When the etch step (*N)2(*NH)Ge(NH2) + HF(g) + H2O(g) → (*N)2(*NH)GeF + H2O(g) + NH3(g) (HF replacing NH2, with H2O as the proton's relay; Ge in place of the reacting Si atom) on (0001)-oriented β-Si$_{3}$N$_{4}$ covered by NH$_{2}$ and NH species at respective areal densities of 6.0 and 6.0 per nm² (1.50 nm² cell) is calculated with RPBE//r2SCAN+rVV10 (remark: not checked against measurements), the combined adsorption energy E$_{ads}$ of both molecules in the pre-reaction complex (negative if favourable) is -0.72 eV.